Formula; Space group; System; Functional; Result
strontium calcium bismuth oxide SrCaBi2O6; R3; -; hybrid DFT (HSE06); calculated energy band gap 1.62 eV
magnesium titanium fluoride MgTiF6; R-3; Bi incorporated on the Mg sublattice, 1 in 4; MS1; "calculated largest energy gap near the Fermi level 3.845 eV; calculated energy gap between occupied and unoccupied states 0.000 eV"
Cs2MoF6; P-3m1; neutral H interstitial, 27-atom cell; SCAN+rVV10; "total spin magnetic moment of the cell 7 μB; largest atomic spin magnetic moment 2.112 μB"
AgC2N3; Pnma; Mo substituting for Ag, 1 in 8; vdW-DF-C09; total spin magnetic moment of the cell 5 μB
V8Al4CN3; P-3m1; -; hybrid DFT (HSE06); formation energy -0.81 eV atom⁻¹
Mg2SbAs3; Cmc21; -; DFT (r2SCAN); cell volume per atom 27.6 Å3/atom
zirconium silicide Zr5Si3; P-31m; Al incorporated on the Si sublattice, 1 in 18; r²SCAN+SOC; N(E) within ~0.4 eV of EF 0.485 states/eV per atom
Sc3Cu4Ge4; Immm; Li substituting for Cu, 25% Li; DFT (PBEsol); N(E) within ~0.4 eV of EF 0.264 states/eV per atom